DFT results

Task: estimate the r²SCAN result for a Zn atom (bonded to 4 O; 3.46 Å from the defect) at an O vacancy holding one H (charge +1; as H on metal; the missing O was bonded to 1 Ga and 2 Zn; nearest metals Zn at 1.8 Å, Zn at 2.6 Å, Ga at 3.5 Å, Zn at 3.6 Å and Zn at 3.6 Å) in glassy InGaZnO₄ (remark: not checked against measurements; a learned potential made the glass; includes a lasting rearrangement of the glass; without the cell's charged background, about 0.2 eV higher per unit of positive charge; with the core hole its sign may differ).
Answer: initial-state Zn 1s binding-energy shift (relative to its element's mean in the defect-free film) 0.07 eV and initial-state Zn 1s binding-energy shift (relative to the same atom without the defect) -0.20 eV